non-crystalline SbTeSe (atomic ratio Sb:Te:Se = 40:8:52) by r2SCAN+rVV10 (remark: a learned potential made the glass; this method failed its lab check; its conductivities tend to be low) → Allen-Feldman thermal conductivity at 300 K 0.179 W/(m K), thermal diffusivity at 300 K 0.141 mm²/s